Calculated properties

When WV2Si6 (C222) is calculated with PBEsol+DMFT, the maximum PM-phase persistent d-shell moment is 0.221 μ_B, the maximum instantaneous local moment of a d shell is 1.831 μ_B and the quasiparticle mass enhancement factor m*/mb is 1.191.
When AgRhCa (Imma, orthorhombic) is calculated with PBEsol+DMFT, the maximum PM-phase persistent d-shell moment is 0.135 μ_B, the maximum instantaneous local moment of a d shell is 1.083 μ_B and the quasiparticle mass enhancement factor m*/mb is 1.189.